r2SCAN+rVV10 run on HgIn2NbF6 (R-3) finished: width of the clear window above the lowest plasmon = 1.51 eV, width of the hyperbolic range of photon energy = 3.23 eV, chroma C* = 2, lightness L* = 80, redness a* = 1, yellowness b* = 2
r2SCAN+rVV10 run on Na2MgHgP (P4/nmm) finished: width of the clear window above the lowest plasmon = 0.03 eV, width of the hyperbolic range of photon energy = 1.19 eV, chroma C* = 16, lightness L* = 69, redness a* = -16, yellowness b* = 0.00